Computed values

low-density amorphous InGaZnO4 (5.24 g/cm³), O atom (bonded to 1 In, 1 Ga and 1 Zn; 3.60 Å from the defect) at interstitial H (charge +1; as a hydroxyl; nearest metals Zn at 2.4 Å, In at 2.6 Å, In at 2.9 Å, In at 3.1 Å and Ga at 3.2 Å)
functional: DFT-r2SCAN
remark: not checked against measurements; a learned potential made the glass; without the cell's charged background, about 0.2 eV higher per unit of positive charge; with the core hole its sign may differ
initial-state O 1s binding-energy shift (relative to its element's mean in the defect-free film): 0.33 eV
initial-state O 1s binding-energy shift (relative to the same atom without the defect): 0.20 eV

amorphous InGaO_x (In/Ga = 1/5), O atom (bonded to 1 In and 2 Ga; 2.65 Å from the defect) at an O vacancy holding one H (charge -1; as H on metal; the missing O was bonded to 1 In and 3 Ga; nearest metals Ga at 1.5 Å, Ga at 2.1 Å, Ga at 2.1 Å, In at 2.3 Å and In at 3.5 Å)
functional: DFT-r2SCAN
remark: not checked against measurements; a learned potential made the glass; metals trap two of the electrons, and in HSE06 such forms are almost never as stable as charge +1; without the cell's charged background, about 0.2 eV higher per unit of positive charge; with the core hole its sign may differ
initial-state O 1s binding-energy shift (relative to its element's mean in the defect-free film): -0.09 eV
initial-state O 1s binding-energy shift (relative to the same atom without the defect): -0.07 eV

In-Ga-Zn oxide (amorphous, 1:1:2 metal atomic ratio), O atom (bonded to 1 In, 1 Ga and 1 Zn; 3.59 Å from the defect) at an O vacancy (charge 0; the missing O was bonded to 1 In and 2 Zn; nearest metals In at 1.8 Å, Zn at 1.8 Å, Zn at 2.2 Å, Zn at 2.8 Å and In at 3.4 Å)
functional: DFT-r2SCAN
remark: not checked against measurements; a learned potential made the glass; with the core hole its sign may differ
initial-state O 1s binding-energy shift (relative to its element's mean in the defect-free film): 0.23 eV
initial-state O 1s binding-energy shift (relative to the same atom without the defect): -0.13 eV

amorphous GaZnO_x (Ga/Zn = 1/1), O atom (bonded to 2 Ga and 1 Zn; 3.46 Å from the defect) at interstitial H (charge -1; as a hydroxyl; nearest metals Ga at 2.3 Å, Zn at 2.5 Å, Zn at 2.8 Å, Zn at 2.9 Å and Zn at 3.0 Å)
functional: DFT-r2SCAN
remark: not checked against measurements; a learned potential made the glass; metals trap two of the electrons, and in HSE06 such forms are almost never as stable as charge +1; includes a lasting rearrangement of the glass; without the cell's charged background, about 0.2 eV higher per unit of positive charge; with the core hole its sign may differ
initial-state O 1s binding-energy shift (relative to its element's mean in the defect-free film): -0.33 eV
initial-state O 1s binding-energy shift (relative to the same atom without the defect): 0.42 eV

In-Ga-Zn oxide (amorphous, 2:1:2 metal atomic ratio), O atom (neighbours Ga at 1.85 Å (which has 4 O), Ga at 1.93 Å (5 O), In at 2.23 Å (5 O); 2.57 Å from the defect) at an O vacancy (charge 0; the missing O was bonded to 1 In, 1 Ga and 1 Zn; nearest metals Zn at 1.7 Å, In at 1.8 Å, Ga at 2.4 Å, Zn at 2.9 Å and In at 3.2 Å)
functional: DFT-r2SCAN
remark: not checked against measurements; a learned potential made the glass; with the core hole its sign may differ
initial-state O 1s binding-energy shift (relative to its element's mean in the defect-free film): 0.08 eV
initial-state O 1s binding-energy shift (relative to the same atom without the defect): 0.47 eV

In-Ga-Zn oxide (amorphous, 2:1:1 metal atomic ratio), O atom (bonded to 1 In and 2 Ga; 2.43 Å from the defect) at interstitial H (charge -1; as a hydroxyl; nearest metals Ga at 2.4 Å, Ga at 2.7 Å, In at 2.7 Å, Ga at 2.8 Å and Ga at 3.1 Å)
functional: DFT-r2SCAN
remark: not checked against measurements; a learned potential made the glass; the structure isn't a minimum in HSE06; it may ionize in a larger cell; metals trap two of the electrons, and in HSE06 such forms are almost never as stable as charge +1; without the cell's charged background, about 0.2 eV higher per unit of positive charge; with the core hole its sign may differ
initial-state O 1s binding-energy shift (relative to its element's mean in the defect-free film): -0.47 eV
initial-state O 1s binding-energy shift (relative to the same atom without the defect): -0.03 eV

In-Ga-Zn oxide (amorphous, 3:2:1 metal atomic ratio), O atom (bonded to 2 In and 1 Ga; 3.81 Å from the defect) at an O vacancy holding one H (charge -1; as H on metal; the missing O was bonded to 2 In, 1 Ga and 1 Zn; nearest metals Ga at 2.1 Å, In at 2.1 Å, Zn at 2.4 Å, In at 2.5 Å and In at 3.6 Å)
functional: DFT-r2SCAN
remark: not checked against measurements; a learned potential made the glass; metals trap two of the electrons, and in HSE06 such forms are almost never as stable as charge +1; includes a lasting rearrangement of the glass; without the cell's charged background, about 0.2 eV higher per unit of positive charge; with the core hole its sign may differ
initial-state O 1s binding-energy shift (relative to its element's mean in the defect-free film): 0.09 eV
initial-state O 1s binding-energy shift (relative to the same atom without the defect): -0.45 eV

amorphous In-Ga-Zn oxide (In:Ga:Zn = 1:4:1), O atom (bonded to 1 In and 2 Ga; 2.58 Å from the defect) at an O vacancy (charge 0; the missing O was bonded to 1 In and 2 Ga; nearest metals In at 1.1 Å, Ga at 1.5 Å, Ga at 3.2 Å, Ga at 3.3 Å and Ga at 3.4 Å)
functional: DFT-r2SCAN
remark: not checked against measurements; a learned potential made the glass; includes a lasting rearrangement of the glass; with the core hole its sign may differ
initial-state O 1s binding-energy shift (relative to its element's mean in the defect-free film): -0.07 eV
initial-state O 1s binding-energy shift (relative to the same atom without the defect): -0.32 eV